Computed values

Co2GeAs5 (P1, No. 1), spin-paired calculation by r2SCAN -> calculated band gap 0.00 eV
TlBi7Sc8(BO3)16 (R-3) by r2SCANh -> calculated band gap 3.43 eV
Cs3SbSe3 (P213, No. 198) by HSE06 -> calculated band gap 3.09 eV
SiOS3 (P31, No. 144) by HSE06 -> calculated band gap 2.83 eV
V5Ta5Rb6O28 (Cm, No. 8) by HSE06 -> calculated band gap 3.46 eV
silver pyrovanadate (C2/c, No. 15) by HSE06 -> calculated band gap 2.65 eV
GaCd2AgTe4 (I-42m, No. 121) by HSE06 with spin-orbit coupling -> calculated band gap 1.15 eV
Ta16S31 (R3m, No. 160) by r2SCAN -> calculated band gap 0.00 eV
MnSrSiO5 (P-1, No. 2) by HSE06 -> calculated band gap 2.93 eV
GaKSe2 (C2/c, No. 15) by HSE06 -> calculated band gap 2.96 eV
SnAu2MgO4 (Pnnm, No. 58) by HSE06 -> calculated band gap 1.40 eV
Gd15MoO24 (R-3) by HSE06 -> calculated band gap 2.75 eV
TiSmO2N (Pc, No. 7) by GW (G0W0 from r2SCAN) (remark: 4f levels left out) -> calculated band gap 3.18 eV
CdYKSeS2 (R3m, No. 160) by r2SCAN+rVV10 -> calculated band gap 2.26 eV
potassium monosilicide (I41/acd, No. 142) by HSE06 -> calculated band gap 1.81 eV
GdNaGe38Se8S32 (P-1, No. 2) by HSE06 -> calculated band gap 0.72 eV